DFT results

Crystal  Case  Functional  Remark  Result
amorphous InGaZnO4 (cooled at 3 K/ps)  O atom (bonded to 3 In and 1 Zn; 3.31 Å from the defect) at interstitial H (charge +1; as a hydroxyl; nearest metals Ga at 2.3 Å, Ga at 2.4 Å, In at 2.6 Å, Ga at 3.0 Å and Ga at 3.0 Å)  LAK on r²SCAN geometries  such values missed their lab check; a learned potential made the glass; the sign means little, as η is near 1  ¹⁷O C_Q -2.31 MHz
amorphous multicomponent oxide with In, Ga and Zn cations in a mole ratio of 3:1:2  O atom (bonded to 2 Ga and 1 Zn at 1.83 to 1.94 Å) (the lower in coupling of 2 such), defect-free, quenched sample 4  r²SCAN  such values missed their lab check; a learned potential made the glass  ¹⁷O C_Q 4.89 MHz; EFG tensor asymmetry 0.43
indium zinc oxide (amorphous, 1 In per 1 Zn)  O atom (bonded to 4 In at 2.15 to 2.27 Å), defect-free, quenched sample 1  r²SCAN  such values missed their lab check; a learned potential made the glass  ¹⁷O C_Q -1.47 MHz; EFG tensor asymmetry 0.29
amorphous Ga-Zn oxide (Ga:Zn = 1:5)  O atom (bonded to 4 Zn at 1.91 to 2.02 Å) (the higher in coupling of 2 such), defect-free, quenched sample 2  LAK on r²SCAN geometries  such values missed their lab check; a learned potential made the glass  ¹⁷O C_Q -1.48 MHz
amorphous multicomponent oxide with In, Ga and Zn cations in a mole ratio of 1:3:2  O atom (bonded to 2 In and 1 Ga at 1.82 to 2.09 Å), defect-free, quenched sample 3  r²SCAN  such values missed their lab check; a learned potential made the glass  ¹⁷O C_Q 4.29 MHz; EFG tensor asymmetry 0.87
amorphous multicomponent oxide with In, Ga and Zn cations in a mole ratio of 10:1:1  O atom (bonded to 4 In; 2.79 Å from the defect) at an O vacancy holding one H (charge -1; as H on metal; the missing O was bonded to 2 In and 1 Ga; nearest metals Ga at 2.0 Å, In at 2.7 Å, In at 3.0 Å, In at 3.1 Å and In at 3.4 Å)  r²SCAN  such values missed their lab check; a learned potential made the glass; it may ionize in a larger cell; metals trap two of the electrons, and in HSE06 such forms are almost never as stable as charge +1; includes a lasting rearrangement of the glass  ¹⁷O C_Q -2.93 MHz; EFG tensor asymmetry 0.26
amorphous multicomponent oxide with In, Ga and Zn cations in a mole ratio of 4:2:3  O atom (bonded to 2 Ga and 1 Zn; to 2 Ga and 2 Zn without the defect; 3.10 Å from the defect) at an O vacancy (charge 0; the missing O was bonded to 1 In, 1 Ga and 2 Zn; nearest metals Ga at 1.7 Å, Zn at 1.9 Å, Zn at 2.0 Å, In at 2.9 Å and Ga at 3.2 Å)  HSE06 on r²SCAN geometries  such values missed their lab check; a learned potential made the glass  ¹⁷O C_Q 2.30 MHz
indium gallium oxide (amorphous, 1 In per 5 Ga)  O atom (bonded to 3 Ga at 1.83 to 2.06 Å), defect-free, quenched sample 2  HSE06 on r²SCAN geometries  such values missed their lab check; a learned potential made the glass  ¹⁷O C_Q 5.79 MHz
amorphous multicomponent oxide with In, Ga and Zn cations in a mole ratio of 2:3:1  O atom (bonded to 1 In, 2 Ga and 1 Zn; 2.68 Å from the defect) at interstitial H (charge -1; as a hydroxyl; nearest metals Zn at 2.5 Å, Ga at 2.6 Å, In at 2.8 Å, In at 2.9 Å and In at 3.0 Å)  r²SCAN  such values missed their lab check; a learned potential made the glass; metals trap two of the electrons, and in HSE06 such forms are almost never as stable as charge +1; includes a lasting rearrangement of the glass  ¹⁷O C_Q -2.06 MHz; EFG tensor asymmetry 0.53
indium zinc oxide (amorphous, 1 In per 2 Zn)  O atom (bonded to 2 In and 2 Zn; 3.96 Å from the defect) at an O vacancy holding two H (charge 0; as two H on metals; the missing O was bonded to 4 In; nearest metals In at 2.3 Å, In at 2.6 Å, In at 2.6 Å, In at 2.8 Å and Zn at 3.0 Å)  LAK on r²SCAN geometries  such values missed their lab check; a learned potential made the glass  ¹⁷O C_Q -2.41 MHz
amorphous In-Ga-Zn oxide (In:Ga:Zn = 1:2:1)  O atom (bonded to 2 Ga and 1 Zn; 3.87 Å from the defect) at interstitial H (charge -1; as a hydroxyl; nearest metals In at 2.6 Å, Ga at 2.6 Å, In at 2.6 Å, Ga at 2.9 Å and Ga at 3.3 Å)  HSE06 on r²SCAN geometries  such values missed their lab check; a learned potential made the glass; metals trap two of the electrons, and in HSE06 such forms are almost never as stable as charge +1; includes a lasting rearrangement of the glass; the sign means little, as η is near 1  ¹⁷O C_Q 3.94 MHz
Ga<sub>2</sub>O<sub>3</sub> (amorphous)  O atom (bonded to 3 Ga; 3.94 Å from the defect) at an O vacancy (charge 0; the missing O was bonded to 3 Ga; nearest metals Ga at 1.5 Å, Ga at 1.7 Å, Ga at 2.0 Å, Ga at 2.8 Å and Ga at 3.1 Å)  HSE06 on r²SCAN geometries  such values missed their lab check; a learned potential made the glass  ¹⁷O C_Q 6.22 MHz
amorphous multicomponent oxide with In, Ga and Zn cations in a mole ratio of 1:3:6  O atom (bonded to 2 Ga and 1 Zn at 1.84 to 2.00 Å), defect-free, quenched sample 4  r²SCAN  such values missed their lab check; a learned potential made the glass; the sign means little, as η is near 1  ¹⁷O C_Q -5.51 MHz; EFG tensor asymmetry 0.93
amorphous In-Ga-Zn oxide (In:Ga:Zn = 1:1:4)  O atom (bonded to 1 In, 1 Ga and 2 Zn; 2.80 Å from the defect) at an O vacancy (charge +2; the missing O was bonded to 1 In, 1 Ga and 1 Zn; nearest metals In at 2.2 Å, Zn at 2.3 Å, Ga at 2.8 Å, Zn at 3.1 Å and Zn at 3.4 Å)  LAK on r²SCAN geometries  such values missed their lab check; a learned potential made the glass  ¹⁷O C_Q 2.24 MHz
amorphous multicomponent oxide with In, Ga and Zn cations in a mole ratio of 3:2:1  O atom (bonded to 1 In, 2 Ga and 1 Zn; to 1 In and 2 Ga without the defect; 3.03 Å from the defect) at an O vacancy holding two H (charge +2; as one H on metal and a hydroxyl; the missing O was bonded to 2 In and 1 Zn; nearest metals In at 1.9 Å, Zn at 2.3 Å, In at 2.6 Å, Ga at 2.9 Å and Ga at 3.3 Å)  r²SCAN  such values missed their lab check; a learned potential made the glass  ¹⁷O C_Q 2.67 MHz; EFG tensor asymmetry 0.36
amorphous multicomponent oxide with In, Ga and Zn cations in a mole ratio of 2:2:1  O atom (bonded to 1 In and 2 Ga; 2.86 Å from the defect) at interstitial H (charge -1; as H on metal; nearest metals Zn at 1.6 Å, In at 2.3 Å, In at 2.6 Å, Ga at 3.4 Å and In at 3.6 Å)  LAK on r²SCAN geometries  such values missed their lab check; a learned potential made the glass; usually not the lowest form at this charge  ¹⁷O C_Q 5.23 MHz
In<sub>2</sub>O<sub>3</sub> (amorphous)  O atom (bonded to 3 In; 3.55 Å from the defect) at interstitial H (charge +1; as a hydroxyl; nearest metals In at 2.7 Å, In at 2.7 Å, In at 2.8 Å, In at 3.1 Å and In at 3.3 Å)  r²SCAN  such values missed their lab check; a learned potential made the glass; includes a lasting rearrangement of the glass  ¹⁷O C_Q 5.51 MHz; EFG tensor asymmetry 0.19
amorphous multicomponent oxide with In, Ga and Zn cations in a mole ratio of 1:1:2  O atom (bonded to 1 Ga and 2 Zn; 3.96 Å from the defect) at an O vacancy holding one H (charge +1; as H on metal; the missing O was bonded to 1 In, 1 Ga and 2 Zn; nearest metals In at 2.0 Å, Zn at 2.3 Å, Zn at 2.4 Å, Ga at 2.7 Å and Zn at 3.5 Å)  LAK on r²SCAN geometries  such values missed their lab check; a learned potential made the glass; includes a lasting rearrangement of the glass  ¹⁷O C_Q 4.48 MHz
amorphous multicomponent oxide with In, Ga and Zn cations in a mole ratio of 2:1:2  O atom (neighbours Zn at 1.94 Å (which has 3 O), In at 2.13 Å (4 O), In at 2.16 Å (5 O), In at 2.37 Å (5 O); 2.38 Å from the defect) at an O vacancy holding one H (charge +1; as H on metal; the missing O was bonded to 3 In and 1 Zn; nearest metals Zn at 1.8 Å, In at 2.2 Å, In at 2.4 Å, In at 2.6 Å and In at 3.2 Å)  LAK on r²SCAN geometries  such values missed their lab check; a learned potential made the glass; the sign means little, as η is near 1  ¹⁷O C_Q 1.47 MHz; EFG tensor asymmetry 0.77
amorphous multicomponent oxide with In, Ga and Zn cations in a mole ratio of 2:1:3  O atom (bonded to 1 In and 2 Zn; to 1 In and 3 Zn without the defect; 3.33 Å from the defect) at an O vacancy (charge 0; the missing O was bonded to 1 In and 2 Zn; nearest metals In at 1.2 Å, Zn at 2.3 Å, Zn at 2.4 Å, In at 3.0 Å and Zn at 3.1 Å)  HSE06 on r²SCAN geometries  such values missed their lab check; a learned potential made the glass; includes a lasting rearrangement of the glass  ¹⁷O C_Q 3.60 MHz
amorphous In-Ga-Zn oxide (In:Ga:Zn = 1:4:1)  O atom (bonded to 3 Ga at 1.83 to 1.96 Å), defect-free, quenched sample 2  HSE06 on r²SCAN geometries  such values missed their lab check; a learned potential made the glass  ¹⁷O C_Q 5.32 MHz
amorphous In-Ga-Zn oxide (In:Ga:Zn = 5:1:3)  O atom (bonded to 2 In and 3 Zn; 2.96 Å from the defect) at an O vacancy holding one H (charge +1; as H on metal; the missing O was bonded to 3 In and 1 Zn; nearest metals In at 2.0 Å, In at 2.4 Å, In at 2.5 Å, Zn at 2.9 Å and In at 3.4 Å)  LAK on r²SCAN geometries  such values missed their lab check; a learned potential made the glass; the structure isn't a minimum in HSE06  ¹⁷O C_Q -1.64 MHz
amorphous In-Ga oxide (In:Ga = 1:2)  O atom (bonded to 1 In and 2 Ga at 1.82 to 2.12 Å), defect-free, quenched sample 1  LAK on r²SCAN geometries  such values missed their lab check; a learned potential made the glass  ¹⁷O C_Q 4.76 MHz
amorphous multicomponent oxide with In, Ga and Zn cations in a mole ratio of 2:1:1  O atom (bonded to 3 In and 1 Ga; 3.33 Å from the defect) at an O vacancy holding two H (charge 0; as two H on metals; the missing O was bonded to 3 In and 1 Zn; nearest metals In at 2.0 Å, In at 2.2 Å, In at 2.3 Å, Zn at 3.1 Å and Ga at 3.6 Å)  LAK on r²SCAN geometries  such values missed their lab check; a learned potential made the glass  ¹⁷O C_Q -2.43 MHz
amorphous Ga-Zn oxide (Ga:Zn = 2:1)  O atom (bonded to 2 Ga and 1 Zn; 3.98 Å from the defect) at interstitial H (charge -1; as H on metal; nearest metals Zn at 1.6 Å, Zn at 1.7 Å, Zn at 2.4 Å, Zn at 2.8 Å and Ga at 3.5 Å)  HSE06 on r²SCAN geometries  such values missed their lab check; a learned potential made the glass; usually not the lowest form at this charge; includes a lasting rearrangement of the glass  ¹⁷O C_Q -4.92 MHz
amorphous multicomponent oxide with In, Ga and Zn cations in a mole ratio of 5:1:6  O atom (bonded to 3 In; 3.08 Å from the defect) at an O vacancy (charge +2; the missing O was bonded to 2 In and 2 Zn; nearest metals In at 2.5 Å, Zn at 2.6 Å, Zn at 2.6 Å, Zn at 2.6 Å and In at 2.7 Å)  r²SCAN  such values missed their lab check; a learned potential made the glass; the sign means little, as η is near 1  ¹⁷O C_Q -3.34 MHz; EFG tensor asymmetry 0.95
gallium zinc oxide (amorphous, 5 Ga per 1 Zn)  O atom (bonded to 2 Ga and 1 Zn; 2.56 Å from the defect) at an O vacancy holding two H (charge 0; as two H on metals; the missing O was bonded to 2 Ga and 2 Zn; nearest metals Zn at 1.8 Å, Ga at 2.0 Å, Ga at 2.1 Å, Zn at 2.3 Å and Ga at 3.3 Å)  r²SCAN  such values missed their lab check; a learned potential made the glass  ¹⁷O C_Q 3.04 MHz; EFG tensor asymmetry 0.64